DFT results

[r2SCAN] Ca2MgPAs (space group Cmc21): energy of formation = -1.26 eV/atom
[SCAN+rVV10] B3 AlP, substitutional Mo on the Al site, 1/27 substitution (remark: doubtful: the moment doesn't fit the electron count, so bands are partly filled on this k-mesh): net spin moment of the cell = 2.75 μB, largest spin moment on one atom = 1.971 μB